[HSE06 on r²SCAN geometries] amorphous InGaO_x (In/Ga = 1/2), O atom (bonded to 1 In and 2 Ga; 2.97 Å from the defect) at an O vacancy (charge +2; the missing O was bonded to 2 In and 1 Ga; nearest metals Ga at 2.1 Å, In at 2.2 Å, In at 2.4 Å, Ga at 2.9 Å and Ga at 3.4 Å) (remark: such values missed their lab check; a learned potential made the glass): ¹⁷O quadrupole coupling constant (C_Q) = 6.23 MHz
[HSE06 on r²SCAN geometries] amorphous GaZnO_x (Ga/Zn = 1/2), O atom (bonded to 4 Zn; 3.25 Å from the defect) at interstitial H (charge +1; as a hydroxyl; nearest metals Zn at 2.2 Å, Ga at 2.5 Å, Zn at 2.5 Å, Zn at 2.9 Å and Ga at 3.0 Å) (remark: such values missed their lab check; a learned potential made the glass): ¹⁷O quadrupole coupling constant (C_Q) = 3.22 MHz
[LAK on r²SCAN geometries] amorphous InGaO_x (In/Ga = 2/1), O atom (bonded to 3 In and 1 Ga; 2.59 Å from the defect) (the lower in coupling of 2 such) at an O vacancy holding two H (charge 0; as two H on metals; the missing O was bonded to 1 In and 2 Ga; nearest metals Ga at 1.9 Å, Ga at 2.0 Å, In at 2.5 Å, In at 3.1 Å and In at 3.3 Å) (remark: such values missed their lab check; a learned potential made the glass): ¹⁷O quadrupole coupling constant (C_Q) = -2.99 MHz
[r²SCAN with semicore states] amorphous GaZnO_x (Ga/Zn = 2/1), O atom (bonded to 1 Ga and 2 Zn at 1.80 to 2.02 Å), pristine, quenched model 4 (remark: such values missed their lab check; a learned potential made the glass; the sign means little, as η is near 1): ¹⁷O quadrupole coupling constant (C_Q) = -3.16 MHz
[LAK on r²SCAN geometries] amorphous InGaO_x (In/Ga = 1/5), O atom (bonded to 3 Ga; 3.74 Å from the defect) at interstitial H (charge -1; as a hydroxyl; nearest metals Ga at 2.6 Å, Ga at 2.6 Å, Ga at 2.8 Å, Ga at 2.8 Å and In at 3.0 Å) (remark: such values missed their lab check; a learned potential made the glass; the structure isn't a minimum in HSE06; metals trap two of the electrons, and in HSE06 such forms are almost never as stable as charge +1; includes a lasting rearrangement of the glass): ¹⁷O quadrupole coupling constant (C_Q) = 5.98 MHz
[HSE06 on r²SCAN geometries] amorphous In-Zn oxide (In:Zn = 5:1), O atom (neighbours In at 2.07 Å (which has 5 O), In at 2.07 Å (6 O), In at 2.26 Å (6 O), In at 2.48 Å (6 O); 2.74 Å from the defect) at an O vacancy (charge +2; the missing O was bonded to 1 In and 2 Zn; nearest metals In at 2.2 Å, Zn at 2.3 Å, Zn at 2.5 Å, In at 3.2 Å and In at 3.7 Å) (remark: such values missed their lab check; a learned potential made the glass): ¹⁷O quadrupole coupling constant (C_Q) = 3.54 MHz, quadrupolar asymmetry = 0.63
[HSE06 on r²SCAN geometries] non-crystalline In–Ga–Zn oxide with [In]:[Ga]:[Zn] = 10:1:1, O atom (bonded to 4 In; 3.53 Å from the defect) at interstitial H (charge +1; as a hydroxyl; nearest metals In at 2.5 Å, In at 2.6 Å, In at 2.6 Å, In at 2.7 Å and In at 3.2 Å) (remark: such values missed their lab check; a learned potential made the glass; the sign means little, as η is near 1): ¹⁷O quadrupole coupling constant (C_Q) = -2.49 MHz
[LAK on r²SCAN geometries] amorphous InGaZnO4, O atom (bonded to 1 In and 3 Zn; 3.42 Å from the defect) at an O vacancy (charge +2; the missing O was bonded to 4 Zn; nearest metals Zn at 2.3 Å, Zn at 2.4 Å, Zn at 2.4 Å, Zn at 3.3 Å and Zn at 3.4 Å) (remark: such values missed their lab check; a learned potential made the glass): ¹⁷O quadrupole coupling constant (C_Q) = 3.51 MHz
[LAK on r²SCAN geometries] amorphous Ga-Zn oxide (Ga:Zn = 1:1), O atom (bonded to 2 Ga and 1 Zn at 1.86 to 1.87 Å), defect-free, quenched sample 6 (remark: such values missed their lab check; a learned potential made the glass): ¹⁷O quadrupole coupling constant (C_Q) = 4.76 MHz
[r²SCAN with semicore states] amorphous Ga2O3 (a-Ga2O3), O atom (bonded to 3 Ga at 1.84 to 2.06 Å), pristine, quenched model 7 (remark: such values missed their lab check; a learned potential made the glass): ¹⁷O quadrupole coupling constant (C_Q) = 5.13 MHz
[HSE06 on r²SCAN geometries] amorphous In-Zn oxide (In:Zn = 2:1), O atom (bonded to 2 In and 2 Zn; 3.42 Å from the defect) at interstitial H (charge +1; as a hydroxyl; nearest metals Zn at 2.4 Å, In at 2.8 Å, In at 2.8 Å, In at 2.9 Å and In at 3.2 Å) (remark: such values missed their lab check; a learned potential made the glass): ¹⁷O quadrupole coupling constant (C_Q) = -2.17 MHz
[LAK on r²SCAN geometries] non-crystalline In–Ga–Zn oxide with [In]:[Ga]:[Zn] = 5:1:6, O atom (bonded to 2 In and 2 Zn; 3.95 Å from the defect) at interstitial H (charge -1; as H on metal; nearest metals In at 1.8 Å, In at 1.9 Å, In at 2.8 Å, Ga at 3.1 Å and In at 3.5 Å) (remark: such values missed their lab check; a learned potential made the glass; usually not the lowest form at this charge; includes a lasting rearrangement of the glass; the sign means little, as η is near 1): ¹⁷O quadrupole coupling constant (C_Q) = 2.40 MHz
[HSE06 on r²SCAN geometries] non-crystalline In–Ga–Zn oxide with [In]:[Ga]:[Zn] = 1:4:1, O atom (bonded to 1 Ga and 2 Zn; to 2 Ga and 2 Zn without the defect; 2.89 Å from the defect) at interstitial H (charge -1; as a hydroxyl; nearest metals Ga at 2.2 Å, Ga at 2.7 Å, Ga at 2.7 Å, Ga at 2.8 Å and In at 3.0 Å) (remark: such values missed their lab check; a learned potential made the glass; metals trap two of the electrons, and in HSE06 such forms are almost never as stable as charge +1; includes a lasting rearrangement of the glass): ¹⁷O quadrupole coupling constant (C_Q) = 4.92 MHz
[LAK on r²SCAN geometries] amorphous In-Ga-Zn oxide (In:Ga:Zn = 2:3:1), O atom (bonded to 1 In and 2 Ga; 2.88 Å from the defect) at an O vacancy holding two H (charge 0; as two H on metals; the missing O was bonded to 1 In and 2 Ga; nearest metals Ga at 2.0 Å, In at 2.1 Å, Ga at 2.5 Å, In at 3.0 Å and Ga at 3.4 Å) (remark: such values missed their lab check; a learned potential made the glass): ¹⁷O quadrupole coupling constant (C_Q) = 4.25 MHz
[r²SCAN] amorphous In-Zn oxide (In:Zn = 1:3), O atom (neighbours Zn at 1.92 Å (which has 4 O), Zn at 1.93 Å (4 O), Zn at 1.97 Å (4 O), Zn at 1.97 Å (3 O); 2.5 Å from the defect) at an O vacancy with one H 2.4 Å away (charge -1; as H on metal; the missing O was bonded to 1 In and 3 Zn; the metals nearest to the vacant site are In at 1.7 Å, Zn at 1.8 Å, Zn at 2.0 Å, Zn at 2.3 Å and In at 3.3 Å) (remark: such values missed their lab check; a learned potential made the glass; it may ionize in a larger cell; metals trap two of the electrons, and in HSE06 such forms are almost never as stable as charge +1): ¹⁷O quadrupole coupling constant (C_Q) = -1.11 MHz, quadrupolar asymmetry = 0.28
[r²SCAN with semicore states] amorphous In-Ga-Zn oxide (In:Ga:Zn = 1:2:1), O atom (bonded to 2 In, 1 Ga and 1 Zn at 1.91 to 2.20 Å), defect-free, quenched sample 7 (remark: such values missed their lab check; a learned potential made the glass): ¹⁷O quadrupole coupling constant (C_Q) = -2.48 MHz